Calculated properties

- trigonal Y2AlGaW2O12 (space group #147): DFT-LDA (remark: doubtful: it includes the strain energy of another functional's geometry) formation energy -2.95 eV/atom
- rhombohedral LaCuSeTe (space group #166): GGA-PBEsol formation energy -1.08 eV/atom
- monoclinic K2Pd2PtTe4 (space group #12): GGA-PBEsol formation energy -0.57 eV/atom
- monoclinic ScBiO4 (space group #15): HSE formation energy -1.92 eV/atom